Computed values

Crystal & Space group & Theory & DOS near E$_{F}$ (about ±0.2 eV) [states/eV per atom] \\
\hline
LuNbSi & P4/nmm, tetragonal & PBEsol & 0.933 \\
CoAlSi & P2$_{1}$/m, monoclinic & MS-B86bl & 0.462 \\
Nb4Ni & Fmmm & AM05 & 1.015 \\
TiVSi$_{2}$ & Pmc2$_{1}$, orthorhombic & r2SCAN & 0.613 \\